Simulation summary

At the DFT-HSE06 level, NaAlP2O7 (P21/c, monoclinic) shows a calculated minimum direct energy gap of 7.30 eV.
At the r2SCAN+rVV10 level, RbCrCl3 (C2/m) shows a volume per atom of 25.6 Å³/atom.
At the DFT-HSE06 level, Rb2LiAlF6 (Fm-3m, cubic) shows a calculated minimum direct energy gap of 9.95 eV.
According to DFT-PBE, ordered Rb0.5K0.25Na0.25Te (P-6m2, hexagonal) has a volume per atom of 44.6 Å³/atom.
At the r2SCAN+rVV10 level, HgI4 (C2/c, monoclinic) shows a photon-energy span of the optically clear window above the lowest-lying plasmon mode of 1.47 eV, a width of the photon-energy interval showing hyperbolic behaviour of 2.01 eV, a CIELAB chroma of 13, a lightness index L* of 61, a color coordinate a* of 8 and a CIELAB b* of 11.
At the r2SCAN+rVV10 level, Tl3SbTe3 (R3m, rhombohedral) shows a minimum optical phonon frequency at q = 0 of -12 cm^-1 and a highest Γ-point phonon frequency including LO–TO splitting of 170 cm^-1.
At the r2SCAN+rVV10 level, TlAg4Te4 (C2/m, monoclinic) shows a density of 7.65 g/cm^3, an E_hull (compound itself excluded from the hull) of 34 meV per atom, an energy of cohesion of 2.88 eV atom⁻¹ and a total DOS at the Fermi energy of 0.19 per eV per atom.
At the DFT-HSE06 level, Cu2ZrOI4 (Immm, orthorhombic) shows a calculated electronic band gap of 1.04 eV.
At the r2SCAN+rVV10 level, RbAu3Se2 (P-3m1) (remark: without LO-TO splitting) shows a highest-frequency Γ mode without LO–TO splitting of 245 cm^-1.
At the DFT-HSE06 level, Sr2AlSbO6 (R3, rhombohedral) shows a ΔEf of -2.49 eV atom⁻¹.
At the r2SCAN+rVV10 level, Cs2Mg(SeO3)2 (R-3m, rhombohedral) shows a volume per atom of 17.1 Å³/atom.
According to DFT-r2SCAN, YSiB3O8 (P21/c, monoclinic) has a calculated electronic band gap of 5.81 eV.
At the isotropic Eliashberg theory in PBEsol level, RhInSn (F-43m) shows an isotropic Migdal–Eliashberg critical temperature of 1.0 K.
At the DFT-r2SCAN level, NbCd3 (Pm-3m, cubic) shows a density of 9.16 g/cm^3, an E_hull (compound itself excluded from the hull) of 105 meV per atom, an energy of cohesion of 2.31 eV atom⁻¹ and a total DOS at the Fermi energy of 0.40 per eV per atom.
At the DFT-r2SCAN level, KAuTe (Pmma, orthorhombic) shows an optical permittivity ε_opt of 5.47.
At the a calculation of effective masses (r2SCAN on HSE06's structure, without spin-orbit coupling) level, Ba2InTaO6 (Fm-3m, cubic) shows an absolute VBM offset between spin channels of 0.00 eV.